Calculations on In3AlGa2P3Sb3 (space group P31m, no. 157) (P31m configuration, 33% heteroatomic pairs) with DFT-r2SCAN yield an enthalpy of formation of -0.31 eV atom⁻¹.
Calculations on Au8AgPb2 (space group C2/m, no. 12) with DFT-PBEsol yield a mass density of 16.22 g/cc, an average nearest-neighbor distance of 2.814 Å, a lattice parameter along the a axis of 17.98 Å, a lattice constant b of 3.854 Å, a c lattice constant of 6.508 Å and a ∠(a, c) of the conventional cell of 107.7 degrees.
Calculations on Ga2SeSTe (space group Cc, no. 9) with DFT-r2SCAN yield a distance from gallium to the closest atom in its first coordination shell of 2.299 Å and a distance from gallium to the furthest atom in its first coordination sphere of 2.568 Å.
Calculations on Ti3GeO (space group Cmcm) with DFT-PBEsol yield a mean atomic volume of 13.0 Å³ per atom.